Computed values

With r2SCAN meta-GGA, we obtain for Zn3Te2Se (space group Cc) a theoretical density of 5.54 g/cc, a decomposition energy (negative if stable) of 13 meV per atom and an E_coh of 2.56 eV/atom.